Calculated properties

| crystal | symmetry | case | theory | remark | result |
|---|---|---|---|---|---|
| crystalline InGaZnO4 (R3m) containing 7.7×10²⁰ cm⁻³ of substitutional W on 6.25% of the Zn positions | - | crystal with Ga and Zn in separate layers, periodic array of neutral dopants, at the undoped r2SCAN lattice, site symmetry 3m, no spin-orbit coupling | LAK on r²SCAN geometries | not checked against measurements | shift of the valence band edge on doping (aligned at the host's cores) -0.082 eV; spectral weight kept by the valence band edge 77 %; share of the valence band edge on W 0.2 %; spin splitting of the valence band edge (minority minus majority) 0.002 eV; shift of the conduction band edge on doping (aligned at the host's cores) -0.036 eV; spectral weight kept by the conduction band edge 99 % |
| Aurivillius-phase strontium bismuth tantalate | No. 36 | C dopant on a Bi site | HSE06 | - | distance from the C atom to its nearest neighbour, O (charge +1) 1.25 Å; displacement of the C atom from the lattice site (charge +1) 1.63 Å |